SiC in P63mc, Te on Si's site at the single Shockley stacking fault (3,1) on (0001), 4H polytype, Zhdanov numbers counted towards the Si face, charge 0, relative to its cubic site in the bulk
functional: PBEsol on rescaled r²SCAN geometries (VASP)
remark: not checked against measurements; a lower structure may be missing
site energy (0.9 Å from the fault's middle towards the anion face, in cubic stacking): -0.189 eV
site energy (1.6 Å from the fault's middle towards the cation face, in hexagonal stacking): -0.105 eV

Si in Fd-3m, #227, substitutional O on the Si site at the (111) intrinsic stacking fault, charge 0, relative to its site in the bulk
functional: HSE06 on r²SCAN geometries (VASP)
remark: not checked against measurements
site energy (0.4 Å from the fault's middle, in hexagonal stacking): -0.033 eV
site energy (2.8 Å from the fault's middle, in hexagonal stacking): 0.023 eV